When ZrN (Fm-3m) is measured, the work function is 3.9 eV. At the DFT (LDA) level, a (10-10)-oriented ZrN surface [P6<sub>3</sub>/mmc, hexagonal] (8.2 Å thick film) shows a WF of 3.61 eV.

At the PBE+D3 level, a (010)-oriented BGaAlP<sub>3</sub> surface [Imm2, orthorhombic] (5.4 Å thick film) shows a WF of 5.19 eV.

At the DFT-PBEsol level, the (100) surface of NbWMoSi6 [Fmm2] (9.1 Å film) shows a WF of 4.20 eV.

At the PBE+D3(BJ) level, a sheet of TaNbSe2Te2 [Cm] (2 layers) (remark: doubtful) shows a WF of 5.06 eV.

In experiments on the (100) surface of Sn (I41/amd), the work function is 4.4 eV ((100) face). According to DFT (LDA), a (100)-oriented beta-Sn surface [I4<sub>1</sub>/amd, tetragonal] (11.6 Å thick film) has a WF of 4.31 eV.

According to DFT-PBE, the (100) surface of Pb3Se2Te [Immm] (6.7 Å film) (remark: doubtful) has a WF of 4.45 eV.

According to DFT-PBEsol, the (11-20) surface of HfNbC2 [P-6m2] (9.6 Å film) has a WF of 3.75 eV.

At the DFT-PBEsol level, a (0001)-oriented ZnIr<sub>2</sub>Si<sub>2</sub> surface [P-3m1, trigonal] (16.5 Å thick film) shows a WF of 5.12 eV.

At the DFT-r2SCAN level, a (100)-oriented GaAu surface [Pnma, orthorhombic] (12.4 Å thick film) shows a WF of 4.56 eV.

At the rev-vdW-DF2 level, a sheet of TiSn2S3Se3 (remark: doubtful) shows a WF of 6.05 eV.

According to DFT-PBEsol, the (100) surface of NaYBi [I4/mmm] (9.6 Å film) has a WF of 3.33 eV.

According to DFT-r2SCAN, a (110) slab of Cu (~11 Å thick, outermost Cu replaced by Sb) has a WF of 4.06 eV.

Experiment gives TiN (Fm-3m) a work function of 4.7 eV. According to DFT (LDA), a (001)-oriented TiN surface (10.4 Å thick film) has a WF of 3.22 eV.

At the WC level, a (001)-oriented MnP surface [Pnma, orthorhombic] (11.6 Å thick film) shows a WF of 4.95 eV.

According to DFT-PBE, a (110) slab of CuAu (≈10-Å-thick layer) has a WF of 4.77 eV.

According to DFT-PBE, a (11-20)-oriented Si<sub>2</sub>CGe surface [R3m, rhombohedral] (6.9 Å thick film) has a WF of 4.47 eV.

According to DFT-PBEsol, a (100)-oriented WTaO<sub>4</sub> surface [Cmmm, orthorhombic] (3.5 Å thick film) has a WF of 6.08 eV.

According to DFT-PBEsol, a (100)-oriented InCo<sub>2</sub>Zr<sub>2</sub> surface [P4/mbm, tetragonal] (3.5 Å thick film) has a WF of 3.32 eV.

At the PBE+D3(BJ) level, a two-dimensional (2D) nanosheet of TaZrHf<sub>2</sub>Se<sub>8</sub> [C2/m, monoclinic] (1 layer thick) shows a WF of 5.00 eV.

In experiments on NbSi2 (P6222), the work function is 4.2 eV. At the DFT-PBE level, a (0001)-oriented hexagonal NbSi<sub>2</sub> surface (6.6 Å thick film) shows a WF of 4.07 eV.

At the DFT-PBE level, a (11-20)-oriented NiLa<sub>2</sub>Si<sub>3</sub> surface [P-6m2, hexagonal] (4.0 Å thick film) shows a WF of 3.78 eV.

At the DFT-PBEsol level, a sheet of Al4Ta3NbTe16 shows a WF of 4.91 eV.

According to DFT-r2SCAN, a two-dimensional (2D) nanosheet of WTaSe<sub>4</sub> has a WF of 5.45 eV.

According to AM05, the (11-20) surface of RhCo [R-3m] (4.0 Å film) has a WF of 3.93 eV.